Simulation summary

Within WC, full-Heusler TiRu2Si is found to have a density of states within about 0.4 eV of the Fermi energy of 0.068 states/eV per atom. A neutral molybdenum monovacancy (V_Mo) (site 4 of 5) in Mo12PtSi3 (#47) (supercell size: 32 atoms) was studied in GGA-PBEsol, where its density of states within about 0.4 eV of the Fermi energy equals 0.628 states/eV per atom. Within mBEEF, copper on the nickel site (Cu_Ni) in Ti2NiB2 (#127) (sublattice concentration 1/8) is found to have a density of states within about 0.4 eV of the Fermi energy of 0.571 states/eV per atom. Within GGA-PBEsol, LaIr2O6 (#162) is found to have a density of states within about 0.4 eV of the Fermi energy of 0.629 states/eV per atom, a DOS spin polarization near EF of -13.30 % and a maximum local spin moment of 0.796 μ_B. LaSi (#63) was studied in r2SCAN meta-GGA, where its density of states within about 0.4 eV of the Fermi energy equals 0.647 states/eV per atom, its G_Hill equals 45.98 GPa, its Hill Young's modulus EH equals 112.4 GPa, its isotropic Poisson ratio (VRH) equals 0.222, its longitudinal sound speed in the polycrystalline material equals 4.893 km/s and its transverse wave speed cT in a polycrystalline solid equals 2.924 km/s. Within HSE06 hybrid DFT, SnSiTe3 (#162) is found to have a density of states within about 0.4 eV of the Fermi energy of 0.291 states/eV per atom. Tungsten on the vanadium site (W_V) in Ti2VMoC4 (#160) (sublattice concentration 1/4) was studied in r2SCAN meta-GGA, where its density of states within about 0.4 eV of the Fermi energy equals 0.341 states/eV per atom. HfZrSnN (#187) was studied in r2SCAN+rVV10+SOC, where its density of states within about 0.4 eV of the Fermi energy equals 0.420 states/eV per atom. A neutral palladium monovacancy (V_Pd) in Sc3Pd2 (#148) (supercell size: 30 atoms) was studied in r2SCAN+D3(BJ)-ATM+SOC, where its density of states within about 0.4 eV of the Fermi energy equals 1.036 states/eV per atom. Within BEEF-vdW, selenium on the oxygen site (Se_O) in cubic BaFeO3 (dopant: Se, 8.33%) is found to have a density of states within about 0.4 eV of the Fermi energy of 0.301 states/eV per atom, a DOS spin polarization near EF of -14.10 %, a net magnetic moment of the simulation cell (spin only) of 15.95 μ_B and a maximum local spin moment of 3.205 μ_B. La3Pd4 (#11) was studied in r2SCAN meta-GGA, where its density of states within about 0.4 eV of the Fermi energy equals 0.595 states/eV per atom. Zinc on the cobalt site (Zn_Co) (site 5 of 5) in Co5Ag3 (#156) (dopant: Zn, 5%) was studied in GGA-PBEsol, where its density of states within about 0.4 eV of the Fermi energy equals 0.876 states/eV per atom, its DOS spin polarization near EF equals -62.08 %, its net magnetic moment of the simulation cell (spin only) equals 30.93 μ_B and its maximum local spin moment equals 1.765 μ_B. PdAl2 (#225) was studied in AM05, where its density of states within about 0.4 eV of the Fermi energy equals 0.397 states/eV per atom. Within GGA-PBEsol, a neutral silver monovacancy (V_Ag) (5-fold site) in SrAg4 (#139) (supercell size: 25 atoms) is found to have a density of states within about 0.4 eV of the Fermi energy of 0.362 states/eV per atom. Neutral tungsten on the titanium site (W_Ti) in TiTa2W5 (#139) (supercell size: 32 atoms) was studied in HISS, where its density of states within about 0.4 eV of the Fermi energy equals 0.618 states/eV per atom. Ti4Ta3NbC8 (#2) was studied in BEEF-vdW, where its density of states within about 0.4 eV of the Fermi energy equals 0.308 states/eV per atom. In2ZnN (#63) was studied in r2SCAN meta-GGA, where its density of states within about 0.4 eV of the Fermi energy equals 0.222 states/eV per atom. Hafnium on the aluminum site (Hf_Al) in B2 NiAl (dopant: Hf, 12.5%) was studied in r2SCAN+rVV10+SOC, where its density of states within about 0.4 eV of the Fermi energy equals 0.471 states/eV per atom. Within DFT-LDA, cadmium on the aluminum site (Cd_Al) (site 4 of 5) in Ca2AgAl7 (#21) (sublattice concentration 1/21) is found to have a density of states within about 0.4 eV of the Fermi energy of 0.286 states/eV per atom. Within vdW-DF-cx, scandium on the niobium site (Sc_Nb) in C15 NbCr2 (sublattice concentration 1/8) is found to have a density of states within about 0.4 eV of the Fermi energy of 1.002 states/eV per atom. N substituting for C in Zr2TiC (P-6m2) (1 in 8) was studied in HSE06 hybrid DFT (remark: doubtful: the average over energy may be far from the value at the Fermi level itself, and can even change the other way), where its density of states within about 0.4 eV of the Fermi energy equals 0.541 states/eV per atom. Within GGA-PBEsol, magnesium on the titanium site (Mg_Ti) in Ti2MoCu (#123) (sublattice concentration 1/16) is found to have a density of states within about 0.4 eV of the Fermi energy of 0.936 states/eV per atom. Within HSE06 hybrid DFT, gold on the zinc site (Au_Zn) (site 2 of 5) in Ca2Zn7Ga (#115) (dopant: Au, 7.14%) is found to have a density of states within about 0.4 eV of the Fermi energy of 0.362 states/eV per atom. Within r2SCAN meta-GGA, Ba4LaO5 (#79) is found to have a density of states within about 0.4 eV of the Fermi energy of 0.209 states/eV per atom.